First-principles data

We ran r²SCAN+rVV10 on triclinic HgAg₂F₆ [P1̄] and found that its sizes of spin moments (with spin-orbit coupling, Ag) is 0.46 μB.
We ran r2SCAN on orthorhombic U₂NiKS₄ [Cmcm] and found that its sizes of spin moments (with spin-orbit coupling, Ni) is 0.18 μB, its sizes of spin moments (with spin-orbit coupling, U) is 2.07 μB and its net spin moment (with spin-orbit coupling) is 4.76 μB per formula unit.